First-principles data

With ωB97M-V/C-PCM//B3LYP-D4, we obtain for the aqueous reaction in which H2O2 combined with HF oxidizes the silicon–silicon bond of SiH2(OH)-SiH3 (a molecular model of silicon) (+3 explicit H2O, [preassociated etchant] = 1 M, stepwise oxidation) (remark: this method missed its lab check) a ΔG of the reactant complex vs. separated reactants (25 °C) of 20.4 kJ/mol, a relative Gibbs free energy of TS1 (Si-O bond forming and 5 H transfers, 25 °C, separated reactants set to zero) of 69.3 kJ/mol, a relative Gibbs energy of the intermediate adduct (25 °C, separated reactants taken as zero) of 37.1 kJ/mol, a G_rel of TS2 (Si–O formation, Si–Si and O–O scission, 2 × H transfer, 25 °C, zero at isolated reactants) of 106.0 kJ/mol and a product-complex free energy at 25 °C, referenced to the free reactants of -517.2 kJ/mol.
With ωB97M-V/SMD//B3LYP-D4, we obtain for aqueous Ti-O scission with HF as the etching species (Ti(OH)3-OTi(OH)3 cluster for TiO2) (1 explicit waters added, 1 mol/L etchant, incoming group attaches to the metal first) (remark: this method missed its lab check; includes the metal's uptake of water; the metal may hold too few waters; forms with a further bridge, which can be much lower, were left out) a ΔG of the reactant complex vs. separated reactants (25 °C) of 14.3 kJ/mol, a ΔG of the intermediate vs. separated reactants (bond intact, new ligand other than H2O on the metal, 25 °C) of -35.4 kJ/mol, a Gibbs energy of the Ti–O cleavage transition state (TS2) at 25 °C measured from the reactants at infinite separation of 24.0 kJ/mol and a product-complex free energy at 25 °C, referenced to the free reactants of 1.9 kJ/mol.
With PBE0-D3(BJ)/SMD//B3LYP-D4, we obtain for acidic Ta–N hydrolysis of TaO(OH)2-NHTaO(OH)2 (oxidized Ta nitride surface cluster) with H3O⁺(aq) (reactants plus 3 explicit H2O, etchant conc. 1 M, hydrolysis route) (remark: this method missed its lab check; includes the metal's uptake of water; the metal may hold too few waters; forms with a further bridge, which can be much lower, were left out) a ΔG of the reactant complex vs. separated reactants (25 °C) of -102.0 kJ/mol, a relative Gibbs free energy of the Ta–N cleavage TS at 25 °C (separated reactants = 0) of -56.9 kJ/mol and a product-complex free energy at 25 °C, referenced to the free reactants of -155.8 kJ/mol.
With ωB97M-V/C-PCM//B3LYP-D4, we obtain for the aqueous oxidation of the Si-H bond of Si(SiH3)2(OH)-H (a cluster model of silicon) by H2O2 with F⁻ (3 further explicit waters, etchant at 1 mol/L, its parts already together, multistep oxidation) (remark: this method missed its lab check) a ΔG of the reactant complex vs. separated reactants (25 °C) of 14.6 kJ/mol, a relative Gibbs energy of the intermediate adduct (25 °C, separated reactants taken as zero) of 40.5 kJ/mol, a Gibbs free energy change from the separate reactants to transition state 2 (O–H bond formation, Si–H and O–O bond rupture, H transfer) at 25 °C of 90.2 kJ/mol and a product-complex free energy at 25 °C, referenced to the free reactants of -424.6 kJ/mol.
Calculations on the aqueous cleavage of the Si-H bond of SiH(CH3)2-H (a cluster model of hydrogen-rich SiC or SiCO) by water (direct mechanism in pure water, no adduct, 3 extra explicit H2O) with ωB97M-V/SMD//B3LYP-D4 (remark: this method missed its lab check) yield a ΔG of the reactant complex vs. separated reactants (25 °C) of 21.6 kJ/mol, an activation free energy ΔG‡ for Si–H scission with Si–O bond formation and 4 H transfers at 25 °C (referenced to infinitely separated reactants) of 149.4 kJ/mol and a product-complex free energy at 25 °C, referenced to the free reactants of -56.4 kJ/mol.
With ωB97M-V/SMD//B3LYP-D4, we obtain for the hydrolytic cleavage of the Si–O bond in aqueous Si(OH)3-OH (4 additional explicit water molecules, pure water, associative mechanism) (remark: this method missed its lab check) a ΔG of the reactant complex vs. separated reactants (25 °C) of 12.8 kJ/mol, a relative Gibbs energy of intermediate 1 (adduct, 25 °C, separated reactants = 0) of 87.9 kJ/mol, a Gibbs free energy of the second intermediate (adduct) relative to the separated reactants at 25 °C of 57.6 kJ/mol, a ΔG(separated reactants → Si-O cleavage TS3) at 25 °C of 59.1 kJ/mol and a product-complex free energy at 25 °C, referenced to the free reactants of 11.8 kJ/mol.
Calculations on the Si-Si bond oxidation of Si(OH)3-Si(GeH3)3 (SiGe cluster model) by HO2⁻ in aqueous solution (1 M etchant, +3 explicit H2O, multi-step oxidation) with r²SCAN-D4/SMD//B3LYP-D4 (remark: this method missed its lab check) yield a ΔG of the reactant complex vs. separated reactants (25 °C) of -23.9 kJ/mol, a Gibbs energy of activation Δ‡G for TS1 measured from the isolated reactants (formation of the Si-O bond, 25 °C) of 20.3 kJ/mol, a relative Gibbs energy of the intermediate adduct (25 °C, separated reactants taken as zero) of -3.6 kJ/mol, a G_rel of TS2 (Si–O formation, Si–Si and O–O scission, 2 × H transfer, 25 °C, zero at isolated reactants) of -12.7 kJ/mol and a product-complex free energy at 25 °C, referenced to the free reactants of -520.8 kJ/mol.
Calculations on the aqueous cleavage of the Si-B bond of SiH2(OH)-BH3⁻ (a cluster model of boron-doped silicon) by OH⁻ with N(CH3)4⁺ (3 extra explicit H2O, [preassociated etchant] = 1 M, direct route, no adduct) with ωB97M-V/SMD//B3LYP-D4 (remark: this method missed its lab check) yield a ΔG of the reactant complex vs. separated reactants (25 °C) of 8.4 kJ/mol, a TS1 Gibbs energy minus the sum of the isolated reactant Gibbs energies (H transfer, T = 25 °C) of 142.0 kJ/mol, a free energy ΔG_int at 25 °C of the reaction intermediate prior to bond scission relative to the free reactants of 61.6 kJ/mol, a Gibbs energy of the second transition state relative to the separated reactants (Si-O forms, Si-B breaks and 2 H transfers, 25 °C) of 105.4 kJ/mol and a product-complex free energy at 25 °C, referenced to the free reactants of -110.6 kJ/mol.